DFT results

Q: What does DFT (r2SCAN) give for indium vacancy with incorporated hydrogen near the interface between amorphous HfO$_{2}$ and the amorphous In$_{2}$O$_{3}$ beneath it (3.0 Å into the amorphous In2O3 from interface 1) (remark: one site in one model; includes a wider rearrangement of the stack; not checked against measurements)?
A: The E$_{b}$(H) at constant q = +1 (vs. free H atom, E$_{b}$ > 0 means bound) is 4.04 eV, the E$_{b}$(H) at constant q = 0 (vs. free H atom, E$_{b}$ > 0 means bound) is 5.37 eV, the E$_{b}$(H) at constant q = -1 (vs. free H atom, E$_{b}$ > 0 means bound) is 5.86 eV, the E$_{b}$(H) at constant q = -2 (vs. free H atom, E$_{b}$ > 0 means bound) is 7.29 eV, the energy gain on capture of a free H atom (positive if bound), Fermi level at the a-In$_{2}$O$_{3}$ valence band maximum is 4.94 eV and the H binding energy with E$_{F}$ at midgap of a-In$_{2}$O$_{3}$ (free-atom reference, positive = bound) is 5.55 eV.

Task: estimate the HISS result for a regular Si-Si bond with added H near the interface of nitrided SiO2 on Si(001) (1.2 Å into the Si from interface 1) (remark: one site in one model; not checked against measurements).
Answer: dissociation energy to release a free H atom with the Fermi level at the VBM of Si (positive if bound) 2.52 eV, binding energy E$_{b}$ with respect to a free H atom (E$_{F}$ at Si mid-gap, E$_{b}$ > 0 if bound) 1.82 eV and E$_{bind}$ (isolated H atom reference, E$_{F}$ = E$_{CBM}$(Si), > 0 if bound) 1.75 eV

Task: estimate the HISS result for oxygen vacancy with incorporated hydrogen near the interface between amorphous SiO$_{2}$ and the amorphous InGaZnO$_{4}$ beneath it (1.6 Å into the amorphous SiO2 from interface 1) (remark: one site in one model; the passivant doesn't stay bonded at the defect; an unsure charge correction; not checked against measurements).
Answer: energy gain on capture of a free H atom (positive if bound), Fermi level at the a-InGaZnO$_{4}$ valence band maximum 5.29 eV and H binding energy with E$_{F}$ at midgap of a-InGaZnO$_{4}$ (free-atom reference, positive = bound) 3.52 eV

Task: estimate the HISS result for P on Si's site with added H near the interface of HfO2/SiO2 on Si0.75Ge0.25(001) strained to Si (3.1 Å into the Si0.75Ge0.25 from interface 1, the upper (001) face of Si0.75Ge0.25 against SiO2) (remark: one site in one model; its depth differs with its charge; not checked against measurements).
Answer: E$_{b}$(H) at constant q = +1 (vs. free H atom, E$_{b}$ > 0 means bound) 0.69 eV

Q: What does hybrid DFT (HSE06) give for a Si dangling bond (backed by two Si and one O) with added H near the interface of HfO2 on Si(001) (0.6 Å into the Si from interface 2, the lower (001) face of Si against HfO2) (remark: one site in one model; a lower structure may be missing; this method missed its lab check)?
A: The E$_{b}$(H) at constant q = 0 (vs. free H atom, E$_{b}$ > 0 means bound) is 3.57 eV, the dissociation energy to release a free H atom with the Fermi level at the VBM of Si (positive if bound) is 3.25 eV, the binding energy E$_{b}$ with respect to a free H atom (E$_{F}$ at Si mid-gap, E$_{b}$ > 0 if bound) is 3.57 eV and the E$_{bind}$ (isolated H atom reference, E$_{F}$ = E$_{CBM}$(Si), > 0 if bound) is 3.45 eV.

Q: What does DFT (r2SCAN) give for a regular As-As bond with added H near the interface of Al2O3 on As-terminated In0.5Ga0.5As(001) (1.2 Å into the In0.5Ga0.5As from interface 1, the upper As-terminated (001) face of In0.5Ga0.5As against Al2O3) (remark: one site in one model; includes a wider rearrangement of the stack; not checked against measurements)?
A: The E$_{b}$(H) at constant q = +1 (vs. free H atom, E$_{b}$ > 0 means bound) is 3.07 eV, the E$_{b}$ vs. free H atom (E$_{F}$ = E$_{V}$ of In$_{0.5}$Ga$_{0.5}$As, positive when bound) is 2.73 eV, the hydrogen binding energy referenced to the isolated atom (Fermi energy at the center of the In$_{0.5}$Ga$_{0.5}$As bandgap, positive if favorable) is 2.64 eV and the binding energy relative to an isolated H atom with the Fermi level at the conduction band minimum of In$_{0.5}$Ga$_{0.5}$As (positive = bound) is 2.54 eV.

Task: estimate the hybrid DFT (HSE06) result for a complex of hydrogen with silicon-site nitrogen close to where Al$_{2}$O$_{3}$ meets (001)-oriented Si (3.5 Å into the Si from interface 1, the upper (001) face of Si against Al2O3) (remark: one site in one model; the passivant doesn't stay bonded at the defect; not checked against measurements).
Answer: E$_{b}$(H) at constant q = 0 (vs. free H atom, E$_{b}$ > 0 means bound) 3.06 eV, binding energy E$_{b}$ with respect to a free H atom (E$_{F}$ at Si mid-gap, E$_{b}$ > 0 if bound) 3.06 eV and E$_{bind}$ (isolated H atom reference, E$_{F}$ = E$_{CBM}$(Si), > 0 if bound) 2.76 eV

Task: estimate the hybrid DFT (HSE06) result for W replacing Ga, plus added H, near the interface of an amorphous HfO$_{2}$ layer on amorphous InGa$_{3}$Zn$_{2}$O$_{8}$ (1.5 Å into the amorphous InGa3Zn2O8 from interface 1) (remark: one site in one model; includes a wider rearrangement of the stack; not checked against measurements).
Answer: dissociation energy for release of a free H atom, E$_{F}$ = E$_{CBM}$ of a-InGa$_{3}$Zn$_{2}$O$_{8}$ 3.70 eV

Q: What does hybrid DFT (HSE06) give for Sn replacing Ga, plus added H, near the interface of an amorphous Al$_{2}$O$_{3}$ layer on amorphous InGaZnO$_{4}$ (0.6 Å into the amorphous InGaZnO4 from interface 1) (remark: one site in one model; includes a wider rearrangement of the stack; not checked against measurements)?
A: The E$_{b}$(H) at constant q = +1 (vs. free H atom, E$_{b}$ > 0 means bound) is 1.73 eV.

Q: What does hybrid DFT (HSE06) give for oxygen vacancy with incorporated hydrogen near the interface between amorphous HfO$_{2}$ and the amorphous SiO$_{2}$ beneath it (0.3 Å into the amorphous HfO2 from interface 1) (remark: one site in one model; not checked against measurements)?
A: The E$_{b}$(H) at constant q = +1 (vs. free H atom, E$_{b}$ > 0 means bound) is 4.03 eV and the E$_{b}$(H) at constant q = 0 (vs. free H atom, E$_{b}$ > 0 means bound) is 1.66 eV.

Q: What does HISS give for oxygen vacancy with incorporated hydrogen near the interface between amorphous Al$_{2}$O$_{3}$ and the amorphous In$_{3}$GaZn$_{2}$O$_{8}$ beneath it (2.6 Å into the amorphous In3GaZn2O8 from interface 1) (remark: one site in one model; the defect moves or rebonds away from this site; a lower structure may be missing; the passivant doesn't stay bonded at the defect; includes a wider rearrangement of the stack; its depth differs with its charge; not checked against measurements)?
A: The energy gain on capture of a free H atom (positive if bound), Fermi level at the a-In$_{3}$GaZn$_{2}$O$_{8}$ valence band maximum is 6.43 eV and the H binding energy with E$_{F}$ at midgap of a-In$_{3}$GaZn$_{2}$O$_{8}$ (free-atom reference, positive = bound) is 4.83 eV.

Q: What does HISS give for oxygen vacancy with incorporated hydrogen near the interface between amorphous Al$_{2}$O$_{3}$ and the amorphous InGaZn$_{4}$O$_{7}$ beneath it (0.1 Å into the amorphous Al2O3 from interface 1) (remark: one site in one model; a nearby site is lower; a lower state of another sort isn't counted; a lower structure may be missing; the passivant doesn't stay bonded at the defect; includes a wider rearrangement of the stack; not checked against measurements)?
A: The energy gain on capture of a free H atom (positive if bound), Fermi level at the a-InGaZn$_{4}$O$_{7}$ valence band maximum is 4.99 eV and the H binding energy with E$_{F}$ at midgap of a-InGaZn$_{4}$O$_{7}$ (free-atom reference, positive = bound) is 3.29 eV.

Q: What does HISS give for carbon substituting for silicon with added hydrogen close to the interface of SiO$_{2}$ with the (0001) and (000-1) faces of 4H-SiC (5.8 Å into the 4H-SiC from interface 1, the Si face, (0001), of 4H-SiC against SiO2) (remark: one site in one model; not checked against measurements)?
A: The energy released on binding a free H atom with the Fermi level at the bottom of the 4H-SiC conduction band is 2.55 eV.

Q: What does hybrid DFT (HSE06) give for an N dangling bond (backed by three Ga) with added H near the interface of Al2O3 on GaN(0001) (1.2 Å into the GaN from interface 2, the N face, (000-1), of GaN against Al2O3) (remark: one site in one model; a lower structure may be missing; not checked against measurements)?
A: The E$_{b}$(H) at constant q = 0 (vs. free H atom, E$_{b}$ > 0 means bound) is 4.81 eV, the E$_{b}$ vs. free H atom (E$_{F}$ = E$_{V}$ of GaN, positive when bound) is 4.81 eV, the hydrogen binding energy referenced to the isolated atom (Fermi energy at the center of the GaN bandgap, positive if favorable) is 4.48 eV and the binding energy relative to an isolated H atom with the Fermi level at the conduction band minimum of GaN (positive = bound) is 2.88 eV.

Q: What does DFT (r2SCAN) give for a Si dangling bond (backed by two Si and one Ge) with added H near the interface of HfO2/SiO2 on Si0.5Ge0.5(001) strained to Si (0.6 Å into the Si0.5Ge0.5 from interface 4, the lower (001) face of Si0.5Ge0.5 against SiO2) (remark: one site in one model; a lower structure may be missing; the same calculation in HSE06 missed its lab check)?
A: The E$_{b}$(H) at constant q = 0 (vs. free H atom, E$_{b}$ > 0 means bound) is 3.32 eV, the E$_{b}$ vs. free H atom (E$_{F}$ = E$_{V}$ of Si$_{0.5}$Ge$_{0.5}$, positive when bound) is 3.32 eV, the hydrogen binding energy referenced to the isolated atom (Fermi energy at the center of the Si$_{0.5}$Ge$_{0.5}$ bandgap, positive if favorable) is 3.20 eV and the binding energy relative to an isolated H atom with the Fermi level at the conduction band minimum of Si$_{0.5}$Ge$_{0.5}$ (positive = bound) is 2.99 eV.

Task: estimate the HISS result for an O vacancy with added H near the interface of amorphous HfO2 on amorphous In3GaZn2O8 (2.9 Å into the amorphous In3GaZn2O8 from interface 1) (remark: one site in one model; includes a wider rearrangement of the stack; a lower structure may be missing; the passivant doesn't stay bonded at the defect; its depth differs with its charge; not checked against measurements).
Answer: energy gain on capture of a free H atom (positive if bound), Fermi level at the a-In$_{3}$GaZn$_{2}$O$_{8}$ valence band maximum 5.42 eV and H binding energy with E$_{F}$ at midgap of a-In$_{3}$GaZn$_{2}$O$_{8}$ (free-atom reference, positive = bound) 3.83 eV

Task: estimate the hybrid DFT (HSE06) result for a Si dangling bond (backed by two O and one Ge) with added H near the interface of SiO2 on Ge(001) (1.1 Å into the amorphous SiO2 from interface 2) (remark: one site in one model; a lower structure may be missing; this method missed its lab check).
Answer: dissociation energy to release a free H atom with the Fermi level at the VBM of Ge (positive if bound) 2.55 eV, binding energy E$_{b}$ with respect to a free H atom (E$_{F}$ at Ge mid-gap, E$_{b}$ > 0 if bound) 2.88 eV and E$_{bind}$ (isolated H atom reference, E$_{F}$ = E$_{CBM}$(Ge), > 0 if bound) 3.21 eV

Q: What does HISS give for a Si dangling bond (backed by two Si and one O) with added H near the interface of HfO2/SiO2 on Si(001) (model 2) (0.6 Å into the Si from interface 1, the upper (001) face of Si against SiO2) (remark: one site in one model; a lower structure may be missing; the same calculation in HSE06 missed its lab check)?
A: The E$_{b}$(H) at constant q = 0 (vs. free H atom, E$_{b}$ > 0 means bound) is 3.71 eV, the dissociation energy to release a free H atom with the Fermi level at the VBM of Si (positive if bound) is 3.35 eV, the binding energy E$_{b}$ with respect to a free H atom (E$_{F}$ at Si mid-gap, E$_{b}$ > 0 if bound) is 3.71 eV and the E$_{bind}$ (isolated H atom reference, E$_{F}$ = E$_{CBM}$(Si), > 0 if bound) is 3.71 eV.

Q: What does HISS give for oxygen vacancy with incorporated hydrogen near the interface between amorphous Al$_{2}$O$_{3}$ and the amorphous InGa$_{3}$Zn$_{2}$O$_{8}$ beneath it (0.3 Å into the amorphous InGa3Zn2O8 from interface 1) (remark: one site in one model; not checked against measurements)?
A: The E$_{b}$(H) at constant q = +1 (vs. free H atom, E$_{b}$ > 0 means bound) is 3.15 eV and the dissociation energy for release of a free H atom, E$_{F}$ = E$_{CBM}$ of a-InGa$_{3}$Zn$_{2}$O$_{8}$ is 2.03 eV.

Q: What does DFT (r2SCAN) give for an O vacancy with one extra H atom near the interface between (001)-oriented bixbyite In$_{2}$O$_{3}$ and an amorphous Al$_{2}$O$_{3}$ overlayer (0.1 Å into the amorphous Al2O3 from interface 1) (remark: one site in one model; includes a wider rearrangement of the stack; the passivant doesn't stay bonded at the defect; not checked against measurements)?
A: The E$_{b}$(H) at constant q = +1 (vs. free H atom, E$_{b}$ > 0 means bound) is 3.12 eV.

Task: estimate the HISS result for the complex of H with a Ge dangling bond (three Ge neighbors) in the vicinity of the Ge(001)/HfO$_{2}$ interface (0.6 Å into the Ge from interface 2, the lower (001) face of Ge against HfO2) (remark: one site in one model; a lower structure may be missing; not checked against measurements).
Answer: E$_{b}$(H) at constant q = 0 (vs. free H atom, E$_{b}$ > 0 means bound) 3.20 eV, dissociation energy to release a free H atom with the Fermi level at the VBM of Ge (positive if bound) 3.20 eV, binding energy E$_{b}$ with respect to a free H atom (E$_{F}$ at Ge mid-gap, E$_{b}$ > 0 if bound) 2.98 eV and E$_{bind}$ (isolated H atom reference, E$_{F}$ = E$_{CBM}$(Ge), > 0 if bound) 2.52 eV

Q: What does HISS give for an O dangling bond (backed by three Hf) with added H near the interface of amorphous HfO2 on monolayer MoS2 (2.0 Å into the amorphous HfO2 from interface 1) (remark: one site in one model; a lower structure may be missing; not checked against measurements)?
A: The binding energy (positive if bound) relative to a free H atom (Fermi level at mid-gap of monolayer MoS2) is 4.06 eV and the binding energy (positive if bound) relative to a free H atom (Fermi level at the CBM of monolayer MoS2) is 2.99 eV.

Q: What does HISS give for N on O's site with added H near the interface of amorphous HfO2 on amorphous InGaZn4O7 (2.7 Å into the amorphous InGaZn4O7 from interface 1) (remark: one site in one model; includes a wider rearrangement of the stack; the passivant doesn't stay bonded at the defect; its depth differs with its charge; not checked against measurements)?
A: The E$_{b}$(H) at constant q = +3 (vs. free H atom, E$_{b}$ > 0 means bound) is 3.46 eV and the E$_{b}$(H) at constant q = +2 (vs. free H atom, E$_{b}$ > 0 means bound) is 2.61 eV.

Task: estimate the HISS result for an O vacancy with added H near the interface of orthorhombic Hf0.5Zr0.5O2(100) on amorphous SiO2 (0.3 Å into the orthorhombic Hf0.5Zr0.5O2 from interface 1) (remark: one site in one model; the passivant doesn't stay bonded at the defect; includes a wider rearrangement of the stack; its depth differs with its charge; not checked against measurements).
Answer: binding energy (positive if bound) relative to a free H atom (Fermi level at the VBM of orthorhombic Hf0.5Zr0.5O2) 6.65 eV and binding energy (positive if bound) relative to a free H atom (Fermi level at mid-gap of orthorhombic Hf0.5Zr0.5O2) 3.43 eV